First-principles data

When Al(CH3)3(a) → Al(CH3)2(a) + CH3(a) on chlorine-precovered rhodium (211) at 5.6 Cl nm⁻² (surface cell area 1.07 nm²) is calculated with RPBE//rev-vdW-DF2 (remark: a bond is so stretched that an adsorbate may be little more than its pieces; an adsorbed state may be short-lived; it may split as it lands; the saddle has no imaginary mode on a rigid slab; the layer rearranges into a higher form than its reference, and a lower one may exist; the reactant is unbound in this method, so this means little), the forward barrier Ea,fwd, referenced to the adsorbed reactant is 0.08 eV.